Calculations on S substituting for N (site 1 of 3) in Zr3CN2 (P-1) (1 in 8) with DFT (PBEsol) yield a unit cell dimension a of 3.286 Å, a lattice constant b of 5.707 Å, a c-axis lattice parameter of 8.673 Å, an average of the 6 shortest interatomic distances from the doping site of 2.466 Å and a lattice volume change on a per-atom basis of 3.649 %.

With DFT (PBEsol), we obtain for a Zn_Ga center (site 1 of 4) in AlAsGaSb (P3m1) (1 in 12) a unit cell dimension a of 4.146 Å, a c-axis lattice parameter of 27.56 Å, an average of the 4 shortest interatomic distances from the doping site of 2.534 Å and a lattice volume change on a per-atom basis of -0.374 %.

Calculations on a K_Ba center in Ag2BaS2 (P-3m1) (25% K) with DFT (PBEsol) yield a unit cell dimension a of 4.252 Å, a c-axis lattice parameter of 7.210 Å, an average of the 6 shortest interatomic distances from the doping site of 3.114 Å and a lattice volume change on a per-atom basis of -1.003 %.

With DFT (PBEsol), we obtain for ZnGeN2 (P3m1) a unit cell dimension a of 3.172 Å, a c-axis lattice parameter of 5.289 Å, a mass per unit volume of 5.984 g cm⁻³, an average nearest-neighbor distance ⟨d_NN⟩ of 1.873 Å and a minimum distance between any two atoms of 1.780 Å.

Calculations on Cu2LaSi2 (I4/mmm) with DFT (PBE) yield a unit cell dimension a of 4.162 Å, a c-axis lattice parameter of 9.946 Å, a mass per unit volume of 6.210 g cm⁻³, an average nearest-neighbor distance ⟨d_NN⟩ of 2.587 Å and a minimum distance between any two atoms of 2.437 Å. As measured, it has a = 4.152, c = 9.932 Å (ThCr2Si2 type, powder, 300 K, X-ray diffraction).

With DFT (PBE), we obtain for Bi2CuZr6 (P-62m) a unit cell dimension a of 7.850 Å and a c-axis lattice parameter of 3.801 Å.

Calculations on P substituting for Ge in Si2GeSn (P-4m2) (under +2.4% of biaxial strain in the (001) plane, 1 in 8) with DFT-LDA yield a unit cell dimension a of 4.144 Å, a c-axis lattice parameter of 5.575 Å, an average of the 4 shortest interatomic distances from the doping site of 2.376 Å and a lattice volume change on a per-atom basis of -0.970 %.

With DFT (PBE), we obtain for GeSi5 (P3m1) a unit cell dimension a of 3.904 Å, a c-axis lattice parameter of 9.557 Å, a mass per unit volume of 2.805 g cm⁻³, an average nearest-neighbor distance ⟨d_NN⟩ of 2.377 Å and a shortest distance between non-H atoms of 2.365 Å.

Calculations on Te substituting for As (next to 1 Ga and 3 In) in InGaAsSb (R3m) (25% Te) with DFT (PBE) yield a unit cell dimension a of 4.437 Å, a c-axis lattice parameter of 44.24 Å, an average of the 4 shortest interatomic distances from the doping site of 2.913 Å and a lattice volume change on a per-atom basis of 4.915 %.

Calculations on a sheet of W2MoS5Se with DFT (r2SCAN) yield a unit cell dimension a of 3.205 Å, a lattice constant b of 16.64 Å and a thickness t measured between outermost atomic centres of 3.289 Å.

With DFT (PBEsol), we obtain for InN4Sc2Y (I-4m2) a unit cell dimension a of 4.626 Å, a c-axis lattice parameter of 9.233 Å, a mass per unit volume of 5.878 g cm⁻³, an average nearest-neighbor distance ⟨d_NN⟩ of 2.237 Å and a minimum distance between any two atoms of 2.195 Å.

Calculations on an Ag_Cd center (site 5 of 7) in Cd7Se8Zn (P3m1) (1 in 21) with DFT (PBEsol) yield a unit cell dimension a of 4.251 Å, a c-axis lattice parameter of 27.98 Å, an average of the 4 shortest interatomic distances from the doping site of 2.572 Å and a lattice volume change on a per-atom basis of -0.496 %.